Computed values

formula & space group & method & calculated bandgap [eV] \\
\hline
Ba2F6Pd & Cmce & HSE06 hybrid DFT & 4.1 \\
Ca2Cl2F5Rb3 & I4/mmm & r2SCAN meta-GGA & 6.2 \\
As3LaMg3 & Pnma & HSE06 hybrid DFT & 0.9 \\
MoSeTe & P-6m2 & HSE06 hybrid DFT & 0.8 \\
Se3V2 & P1 & HSE06 hybrid DFT & 1.0 \\
C11H13ClN2O5S & P-1 & HSE06 hybrid DFT & 3.3 \\
MoO2Br2 (molybdenum dibromide dioxide) & Pmm2 & HSE06 hybrid DFT & 1.5 \\
F5K2OV & Cm & HSE06 hybrid DFT & 5.0 \\
NiRhSc & Imma & r2SCAN meta-GGA & 0.0 \\
O8P2SrTh & C2 & HSE06 hybrid DFT & 7.0 \\
Br4Cl2PdRb2 & I4/mmm & HSE06 hybrid DFT & 1.2 \\
Fe2HfSi2 & I4/mmm & HSE06 hybrid DFT & 0.0 \\